Simulation summary

GGA-PBEsol predicts that YSe$_2$ [No. 71] has a formation energy from the elements of -1.60 eV/atom.